## trigonal Y₂RhZn₆ (No. 164)
r2SCAN results
distance between the nearest rhodium and zinc atoms: 2.57 Å
distance between the nearest yttrium and zinc atoms: 3.00 Å